Calculated properties

Calculations on wurtzite GaN with Mg on 25% of the cation sites and Si on 25% of the cation sites (stress-free, one quasi-random Ga24Mg12Si12N48 cell) with r²SCAN (remark: not checked against measurements) yield a longitudinal wave velocity along the c axis at constant electric displacement of 8.75 km s⁻¹. Calculations on wurtzite Al0.75Sc0.25N with La on 2.08% of the cation sites (stress-free, one quasi-random Al35Sc12LaN48 cell) with r²SCAN+rVV10 yield a longitudinal wave velocity along the c axis at constant electric displacement of 9.19 km s⁻¹. Calculations on Sc-substituted wurtzite GaN (20.8% cation-site substitution) (fully relaxed Ga₃₈Sc₁₀N₄₈ supercell, one special quasi-random structure) with HSE (remark: not checked against measurements) yield a longitudinal wave velocity along the c axis at constant electric displacement of 7.55 km s⁻¹. With r²SCAN, we obtain for wurtzite AlN with Lu on 16.7% of the cation sites ((0001) film at +3% biaxial strain, one quasi-random Al40Lu8N48 cell) (remark: not checked against measurements) a longitudinal wave velocity along the c axis at constant electric displacement of 7.86 km s⁻¹. With GGA-PBEsol, we obtain for wurtzite ZnO with Na on 16.7% of the cation sites and Al on 16.7% of the cation sites (stress-free, one quasi-random Zn32Na8Al8O48 cell) (remark: not checked against measurements; the gap is narrow, which makes responses unsure) a longitudinal wave velocity along the c axis at constant electric displacement of 6.03 km s⁻¹. With r²SCAN+rVV10, we obtain for wurtzite AlN with Y on 33.3% of the cation sites ((0001) film at -1% biaxial strain, one quasi-random Al32Y16N48 cell) (remark: not checked against measurements) a longitudinal wave velocity along the c axis at constant electric displacement of 8.10 km s⁻¹. With r²SCAN, we obtain for wurtzite Al0.83Sc0.17N with Gd on 12.5% of the cation sites (stress-free, one quasi-random Al34Sc8Gd6N48 cell) a longitudinal wave velocity along the c axis at constant electric displacement of 8.08 km s⁻¹. With GGA-PBEsol, we obtain for (Zn, Zr)-codoped w-GaN with Zn on 8.33% and Zr on 8.33% of cation sites (fully relaxed Ga₄₀Zn₄Zr₄N₄₈ supercell, one special quasi-random structure) (remark: not checked against measurements) a longitudinal wave velocity along the c axis at constant electric displacement of 7.37 km s⁻¹. With r²SCAN+rVV10, we obtain for wurtzite GaN with Sr on 4.17% of the cation sites and Hf on 4.17% of the cation sites (stress-free, one quasi-random Ga44Sr2Hf2N48 cell) (remark: not checked against measurements) a longitudinal wave velocity along the c axis at constant electric displacement of 7.44 km s⁻¹. With GGA-PBEsol, we obtain for (Ca, Si)-codoped w-AlN with Ca on 8.33% and Si on 8.33% of cation sites (film orientation (0001), +1% biaxial strain, Al₄₀Ca₄Si₄N₄₈ simulation cell, one quasi-random structure) (remark: not checked against measurements) a longitudinal wave velocity along the c axis at constant electric displacement of 9.96 km s⁻¹. With HSE, we obtain for cation-deficient wurtzite Al₀.₆₇Sc₀.₃₃N with 4.17% of cation sites vacant to compensate O on 12.5% of anion sites (fully relaxed Al₃₀Sc₁₆N₄₂O₆ supercell, one special quasi-random structure) a longitudinal wave velocity along the c axis at constant electric displacement of 8.52 km s⁻¹. With r²SCAN, we obtain for Sc-substituted wurtzite AlN (16.7% cation-site substitution) (film orientation (0001), +1% biaxial strain, Al₄₀Sc₈N₄₈ simulation cell, one quasi-random structure) (remark: not checked against measurements) a longitudinal wave velocity along the c axis at constant electric displacement of 9.68 km s⁻¹. Calculations on Mg-substituted wurtzite ZnO (16.7% cation-site substitution) (film orientation (0001), -1% biaxial strain, Zn₄₀Mg₈O₄₈ simulation cell, one quasi-random structure) with DFT-LDA (remark: not checked against measurements) yield a longitudinal wave velocity along the c axis at constant electric displacement of 6.94 km s⁻¹. Calculations on Sc-doped wurtzite GaN with Sc on 41.7% of cation sites, filling adjacent (0001) planes one after another (fully relaxed Ga₂₈Sc₂₀N₄₈ supercell) with DFT-LDA (remark: not checked against measurements) yield a longitudinal wave velocity along the c axis at constant electric displacement of 7.45 km s⁻¹. Calculations on wurtzite AlN with Zn on 25% of the cation sites and Hf on 25% of the cation sites (stress-free, one quasi-random Al24Zn12Hf12N48 cell) with r²SCAN+rVV10 yield a longitudinal wave velocity along the c axis at constant electric displacement of 6.42 km s⁻¹. Calculations on La-substituted wurtzite AlN (25% of all cation sites) with substitution limited to every second c-plane cation layer (fully relaxed Al₃₆La₁₂N₄₈ supercell) with r²SCAN+rVV10 yield a longitudinal wave velocity along the c axis at constant electric displacement of 7.89 km s⁻¹. Calculations on (Mg, Nb)-codoped w-GaN with Mg on 8.33% and Nb on 4.17% of cation sites (fully relaxed Ga₄₂Mg₄Nb₂N₄₈ supercell, one special quasi-random structure) with r²SCAN+rVV10 (remark: not checked against measurements) yield a longitudinal wave velocity along the c axis at constant electric displacement of 7.88 km s⁻¹. Calculations on wurtzite Al0.75Sc0.25N with O on 12.5% of the anion sites and compensating vacancies on 4.17% of the cation sites (stress-free, one quasi-random Al34Sc12N42O6 cell) with GGA-PBEsol yield a longitudinal wave velocity along the c axis at constant electric displacement of 8.79 km s⁻¹. With r²SCAN, we obtain for Yb-substituted wurtzite AlN (4.17% cation-site substitution) (fully relaxed Al₄₆Yb₂N₄₈ supercell, one special quasi-random structure) a longitudinal wave velocity along the c axis at constant electric displacement of 10.23 km s⁻¹. With HSE, we obtain for La-substituted wurtzite AlN (25% cation-site substitution) (fully relaxed Al₃₆La₁₂N₄₈ supercell, one special quasi-random structure) a longitudinal wave velocity along the c axis at constant electric displacement of 7.87 km s⁻¹. Calculations on wurtzite Al₀.₇₅Sc₀.₂₅N co-doped with Si on 2.08% of cation sites and C on 2.08% of anion sites (fully relaxed Al₃₅Sc₁₂SiCN₄₇ supercell, one special quasi-random structure) with HSE yield a longitudinal wave velocity along the c axis at constant electric displacement of 9.35 km s⁻¹. With r²SCAN+rVV10, we obtain for Y-substituted wurtzite AlN (16.7% cation-site substitution) (film orientation (0001), -2% biaxial strain, Al₄₀Y₈N₄₈ simulation cell, one quasi-random structure) (remark: not checked against measurements) a longitudinal wave velocity along the c axis at constant electric displacement of 9.56 km s⁻¹. Calculations on wurtzite GaN with Zn on 16.7% of the cation sites and Zr on 16.7% of the cation sites (stress-free, one quasi-random Ga32Zn8Zr8N48 cell) with r²SCAN (remark: not checked against measurements) yield a longitudinal wave velocity along the c axis at constant electric displacement of 6.97 km s⁻¹. With r²SCAN, we obtain for Lu-substituted wurtzite AlN (50% cation-site substitution) (fully relaxed Al₂₄Lu₂₄N₄₈ supercell, one special quasi-random structure) a longitudinal wave velocity along the c axis at constant electric displacement of 5.59 km s⁻¹. Calculations on wurtzite AlN co-doped with Ti on 4.17% of cation sites and C on 4.17% of anion sites (fully relaxed Al₄₆Ti₂C₂N₄₆ supercell, one special quasi-random structure) with DFT-LDA yield a longitudinal wave velocity along the c axis at constant electric displacement of 10.63 km s⁻¹. Calculations on Sc-substituted wurtzite AlN (50% cation-site substitution) (film orientation (0001), 0% biaxial strain, Al₂₄Sc₂₄N₄₈ simulation cell, one quasi-random structure) with r²SCAN+rVV10 (remark: not checked against measurements) yield a longitudinal wave velocity along the c axis at constant electric displacement of 7.96 km s⁻¹. With GGA-PBEsol, we obtain for anion-substituted WZ Al₀.₇₅Sc₀.₂₅N ([As] = 8.33% of anions) (fully relaxed Al₃₆Sc₁₂N₄₄As₄ supercell, one special quasi-random structure) a longitudinal wave velocity along the c axis at constant electric displacement of 8.60 km s⁻¹. Calculations on Y-substituted wurtzite Al₀.₇₅Sc₀.₂₅N (16.7% cation-site substitution) (film orientation (0001), -2% biaxial strain, Al₂₈Sc₁₂Y₈N₄₈ simulation cell, one quasi-random structure) with DFT-LDA (remark: not checked against measurements) yield a longitudinal wave velocity along the c axis at constant electric displacement of 8.04 km s⁻¹. With DFT-LDA, we obtain for (Mg, Mo)-codoped w-AlN with Mg on 12.5% and Mo on 4.17% of cation sites (fully relaxed Al₄₀Mg₆Mo₂N₄₈ supercell, one special quasi-random structure) a longitudinal wave velocity along the c axis at constant electric displacement of 9.64 km s⁻¹. Calculations on Cd-substituted wurtzite ZnO (25% cation-site substitution) (film orientation (0001), +1% biaxial strain, Zn₃₆Cd₁₂O₄₈ simulation cell, one quasi-random structure) with r²SCAN+rVV10 (remark: not checked against measurements) yield a longitudinal wave velocity along the c axis at constant electric displacement of 5.63 km s⁻¹. Calculations on wurtzite AlN with Mg on 16.7% of the cation sites and Ta on 8.33% of the cation sites ((0001) film at +3% biaxial strain, one quasi-random Al36Mg8Ta4N48 cell) with r²SCAN (remark: not checked against measurements) yield a longitudinal wave velocity along the c axis at constant electric displacement of 8.25 km s⁻¹. Calculations on Al-substituted wurtzite Ga₀.₇₅Sc₀.₂₅N (50% cation-site substitution) (fully relaxed Al₂₄Sc₁₂Ga₁₂N₄₈ supercell, one special quasi-random structure) with HSE (remark: not checked against measurements) yield a longitudinal wave velocity along the c axis at constant electric displacement of 8.53 km s⁻¹.